Computed values

extra carbon atom in an interstitial position near the SiO$_{2}$/SiC(11$\bar{2}$0) boundary (4H polytype), 0.7 Å into the amorphous SiO2 from interface 2, bonded to 1 C + 1 O at charge +2, bonded to 1 C + 1 O + 1 Si at charge -2 by HSE (remark: one site in one model; this method missed its lab check) => isotropic C-13 hyperfine coupling of the atom with the most spin (charge state -1) 76.9 MHz
Ni(CH2CHCH2)Cp adsorbed on Ni/Si-terminated NiSi(111) precovered with 3.5 CH3 per nm², 1.16 nm² cell by optB88-vdW//rev-vdW-DF2 (remark: the same calculation in rev-vdW-DF2 missed its lab check on clean surfaces) => formation energy (against Ni(CH2CHCH2)Cp(g)) -1.33 eV, change in adsorption energy from the clean surface (positive if weaker) 0.71 eV
interstitial B at the Σ3 (111)[1-10] symmetric tilt grain boundary in bcc Mo, one B atom per 0.17 nm² of boundary, pulled along its normal at 0 K with the lateral lattice held, 30-site bicrystal 4.5 Å across at its narrowest with boundaries 14 Å apart, strain counted from the clean bicrystal's length, tension positive by GGA-PBEsol (remark: not fully relaxed) => normal stress (at 24% strain) 22.4 GPa, normal stress (at 27% strain) 22.6 GPa
gas-phase protolysis SiH(N(CH3)2)3 + CH3OH → SiH(N(CH3)2)2(OCH3) + HN(CH3)2 by transition-state theory with Eckart tunneling on PW6B95-D3(BJ)//ωB97X-D3(BJ) (remark: the same calculation in ωB97M-V missed its lab check on rates) => log10 of the rate constant in cm³ molecule⁻¹ s⁻¹ (100 °C, high-pressure limit) -24.0, log10 of the rate constant in cm³ molecule⁻¹ s⁻¹ (200 °C, high-pressure limit) -22.1, log10 of the rate constant in cm³ molecule⁻¹ s⁻¹ (300 °C, high-pressure limit) -20.9, log10 of the rate constant in cm³ molecule⁻¹ s⁻¹ (400 °C, high-pressure limit) -19.9
monoclinic hafnium dioxide in P2$_{1}$/c, Ca$_{Hf}$-V$_{O}$ pair, charge +1, spin 1/2, on the O site with 3 Hf at a mean 2.08 Å, about C1 symmetry, nucleus: Hf with 7 O at 2.04 to 2.23 Å, 2.23 Å from the atom with the most spin by PBEsol on HSE06 geometries (remark: this charge is never the stable one; the isotropic part lacks core polarization) => isotropic ¹⁷⁷Hf hyperfine coupling a -14.3 MHz, axial ¹⁷⁷Hf hyperfine coupling b (A∥ = a + 2b) -0.36 MHz
monoclinic zirconium oxide, Ta$_{Zr}$-V$_{O}$ pair, charge +1, on the O site with 4 Zr at 2.15 to 2.27 Å, atom: Ta with 6 O at 1.94 to 2.24 Å, part of the defect by r²SCAN (remark: the vacancy's electrons may be shared out unevenly) => Bader charge of Ta (ground state) 2.46 e
initially bare (001)-oriented monoclinic WO$_{3}$ with 2.8 × 10¹⁴ S atoms/cm² incorporated in place of O, 1.08 nm² cell by r²SCAN+rVV10 => highest occupied level of the slab's upper half (relative to vacuum) -7.50 eV, lowest unoccupied level of the slab's upper half (relative to vacuum) -6.23 eV
beta-trisilicon tetranitride, H$_{i}$-H$_{i}$ pair, net spin 0 μB at charge +2 and 1 μB at charge +1 by HISS (remark: one charge is never the lowest (negative U); the pair isn't bound at some charges; such values missed their lab check) => relaxation energy (charge +2, from the geometry of charge +1) 4.79 eV
chd adsorbed on Ru(0001) precovered with 2.5 acac per nm², 1.59 nm² cell, acac: acetylacetonate, chd: 1,3-cyclohexadiene by optB88-vdW//rev-vdW-DF2 (remark: the same calculation in rev-vdW-DF2 missed its lab check on clean surfaces; the clean surface's cell may differ in width) => change in adsorption energy from the clean surface (positive if weaker) 0.88 eV
the gas-phase ligand exchange Sb(N(CH3)2)3 + Si2H6 → SbH(N(CH3)2)2 + CH3N(CH3)SiH2SiH3 by r²SCAN-D4//ωB97X-D3(BJ) (remark: not checked against measurements) => activation enthalpy at 298 K (from separated reactants, singlet path) 44.4 kJ/mol
hydroxylated (101) face of α-cristobalite SiO$_{2}$ with 4.9 OH nm⁻² present as single silanols, band of the Si-O stretch of OH bonded to Si (mixed with the bend of OH bonded to Si; motion of the slab's own bonds; the highest in wavenumber of 3 such; one mode per cell) at the reacting site after the step O-HfBr3* + H → O-HfBr2* + HBr (earlier: HfBr4 binds at O-H and loses Br as HBr), 1.6 nm² cell by GGA-PBEsol (remark: such values missed their lab check in r2SCAN+rVV10; the product may have lower forms) => harmonic wavenumber 954 cm-1
the gas-phase reaction RhF3 → RhF2 + F by a collision-limit estimate on CCSD(T)//PBE0-D3(BJ) with Lindemann falloff (remark: not checked against measurements; the program warned about an electronic state) => log10 of an upper bound on the rate constant in s⁻¹ (300 °C, in 100 Pa of N2) -9.2